Q: What does DFT-r2SCAN give for Ga4AlPN4 (Imm2) (remark: doubtful: it includes the strain energy of another functional's geometry)?
A: The alloy formation enthalpy from the Imm2 parent compounds Ga4AlP5 and Ga4AlN5 is 186.9 meV per atom.